First-principles data

tetragonal LaZnIn3 (No. 119) by r2SCAN meta-GGA -> mean Bader atomic volume of lanthanum 26.6 Å^3, mean Bader atomic volume of zinc 20.7 Å^3, mean Bader atomic volume of indium 26.6 Å^3
monoclinic V8Ga2P (No. 12) by r2SCAN meta-GGA -> magnetization M 0.00 μB per atom
Sr4AgIn (P21/m) by r2SCAN meta-GGA -> heat of formation -0.25 eV per atom
trigonal K3InC12O12F18 (No. 147) by r2SCAN meta-GGA -> C 2p electron count per atom (filled states) 1.5, normalized first moment of the occupied C 2p projected density of states about the VBM -6.58 eV, O 2p electron count per atom (filled states) 4.7, normalized first moment of the occupied O 2p projected density of states about the VBM -2.55 eV, F 2p electron count per atom (filled states) 5.1, normalized first moment of the occupied F 2p projected density of states about the VBM -5.18 eV
orthorhombic LaYRh2Ge4 (No. 71) by r2SCAN meta-GGA -> R(450 nm) 45 %, R(550 nm) 45 %, R(633 nm) 44 %, R(650 nm) 45 %
tetragonal Zr2Pd3Zn (No. 99) by r2SCAN meta-GGA -> zirconium 4d density of states at the Fermi energy per eV per zirconium atom 0.81, palladium 4d density of states at the Fermi energy per eV per palladium atom 0.14, zinc 3d density of states at the Fermi energy per eV per zinc atom 0.010
PbFCl-type neodymium oxychloride by r2SCAN meta-GGA -> oxygen electric field gradient (Vzz) 0.132 ×10²¹ V/m², η of the EFG at O 0.00, magnitude of the O quadrupole coupling constant 0.082 MHz, highest nuclear quadrupole resonance frequency of oxygen 0.025 MHz, chlorine electric field gradient (Vzz) -0.36 ×10²¹ V/m², η of the EFG at Cl 0.00
rhombohedral Sc8PTe4S3 (No. 166) by r2SCAN meta-GGA -> shear modulus μ 52.0 GPa, Young's modulus 129 GPa, Poisson's coefficient ν 0.24, ρ_calc 4.82 g/cc, bulk modulus (K) 83.6 GPa, Ranganathan–Ostoja-Starzewski anisotropy index 0.54
IrPd2Sb6 (P-31m) by r2SCAN meta-GGA -> V/N 23.5 Å^3/atom
trigonal Rb2NaGaCl6 (No. 164) by r2SCAN+rVV10 -> heat of formation -1.94 eV per atom
orthorhombic Ca4Ga3Si (No. 25) by r2SCAN meta-GGA -> calcium 3d density of states at the Fermi energy per eV per calcium atom 0.40, gallium 4s density of states at the Fermi energy per eV per gallium atom 0.024, gallium 4p density of states at the Fermi energy per eV per gallium atom 0.70, silicon 3p density of states at the Fermi energy per eV per silicon atom 0.26
scheelite-type lithium scandium tetrafluoride by r2SCAN meta-GGA -> average Bader charge of Li 0.92 e, average Bader charge of Sc 2.28 e, average Bader charge of F -0.80 e
tetragonal Li2Cu2O(SO4)2 (No. 77) by r2SCAN meta-GGA -> band gap pressure coefficient 0.9 meV/GPa, computed change in band gap per unit volumetric strain -0.03 eV, computed change in the smallest direct energy gap per unit volumetric strain -0.09 eV, slope of ln(magnetic moment) vs. ln(volume) 0.01, bulk modulus (K) 36.9 GPa
rhombohedral Rb3Na3CaBr8 (No. 166) by r2SCAN+rVV10 -> energy above hull (E_hull) 35 meV per atom, cohesive energy per atom 3.29 eV per atom, ρ_calc 3.29 g/cc
Nb2CP MAX phase by r2SCAN meta-GGA -> CIELAB lightness L* 76, CIE a* 2, b* coordinate in CIELAB colour space 3, C*ab 4
tetragonal Eu2GeMoO8 (No. 82) by r2SCAN meta-GGA -> saturation magnetic polarisation Js 0.93 T